Calculated properties

When a gas-phase ligand-exchange intermediate (reactants Al(C2H5)2F + Zn(C2H5)2, products Al(C2H5)3 + Zn(C2H5)F) (off-path singlet with both the original and the newly formed bonds) is calculated with ωB97X-D3(BJ), the interatomic distance R(Al-F) for the bond cleaved during the reaction is 1.76 Å, the Mayer bond order of the Al–F bond broken in the reaction is 0.71, the interatomic distance R(Zn-C) for the bond cleaved during the reaction is 2.08 Å, the Mayer bond order of the Zn–C bond broken in the reaction is 0.65, the Al–C distance (bond formed in the reaction) is 2.22 Å and the Mayer bond order for the aluminum–carbon bond established in the course of the reaction is 0.44.